First-principles data

TM predicts that Cr2MoVN4 [P3m1, trigonal] has a formation energy of -0.69 eV/atom.

MACE-MPA-0 (machine-learned potential) predicts that Pb4Ge3Sn [Cm, monoclinic] (remark: doubtful: it relaxed to a cell whose proportions differ from the given one's by over 8%; without LO-TO splitting) has a highest zone-center phonon frequency of 195 cm-1.

PET-OMat-S (machine-learned potential) gives Ti2Pt2PbSi [R3m, rhombohedral] a bulk modulus of 138 GPa.

DFT (PBEsol) gives Ga2B2P3Sb [R3m, rhombohedral] a formation energy of -0.09 eV/atom.

rSCAN predicts that MgAu4Sn [F-43m, cubic] (remark: doubtful: it includes the strain energy of another functional's geometry) has a formation energy of -0.12 eV/atom.

DFT (PBEsol) predicts that Zr2TaNbO8F2 [P2, monoclinic] ((001) plane strained biaxially by +2.25%) (remark: without LO-TO splitting) has a highest zone-center phonon frequency of 896 cm-1.

DFT (PBEsol) predicts that AlB2-type hafnium diboride [P6/mmm, hexagonal] has a resistivity times mean free path, ρλ (along c) of 23.23 10⁻¹⁶ Ω m².

TM gives titanium (Ti) [Fddd, orthorhombic] a calculated band gap of 0.00 eV. Measurements on Ti (P63/mmc) find a band gap of 0 eV (a metal, no gap).